{"compound": "TeSe2", "space_group": "P43212", "system": "neutral Se-on-Te antisite, 24-atom cell, Se-rich", "method": "DFT (r2SCAN)", "remark": "doubtful: it includes the strain energy of another functional's geometry", "formation energy [eV]": 0.89}
{"compound": "Hf2CO", "space_group": "R-3m", "method": "SevenNet-0 (machine-learned potential)", "bulk modulus [GPa]": 212}
{"compound": "Sb₂Te₂Se", "system": "two-dimensional crystal", "method": "PBE+D3", "formation energy [eV/atom]": -0.06}
{"compound": "Pt₃Ge", "space_group": "C2/m", "method": "DFT-PBEsol", "lattice constant a [Å]": 7.820, "lattice constant b [Å]": 7.812, "lattice constant c [Å]": 5.469, "density [g/cm³]": 18.19, "mean distance to the nearest neighbour [Å]": 2.491, "β of the conventional cell [°]": 134.0}